First-principles data

AlIrRh3Ti (P4/mmm) by r2SCAN -> rigidity modulus 137 GPa, Young's modulus (Y) 347 GPa
AuCu3-type Ga3Lu by r2SCAN -> rigidity modulus 40 GPa, Young's modulus (Y) 103 GPa